amorphous InGaZnO4, Ga atom (bonded to 4 O; 3.74 Å from the defect) at an O vacancy holding one H (charge -1; as H on metal; the missing O was bonded to 1 In and 3 Zn; nearest metals In at 1.4 Å, Zn at 2.2 Å, Zn at 2.4 Å, Zn at 3.0 Å and In at 3.2 Å)
functional: r²SCAN
remark: not checked against measurements; a learned potential made the glass; metals trap two of the electrons, and in HSE06 such forms are almost never as stable as charge +1; includes a lasting rearrangement of the glass; without the cell's charged background, about 0.2 eV higher per unit of positive charge; with the core hole its sign may differ
initial-state Ga 1s core-level binding energy shift relative to the Ga average in the defect-free film: -0.02 eV
initial-state Ga 1s core-level binding energy shift relative to the same atom in the defect-free structure: 0.18 eV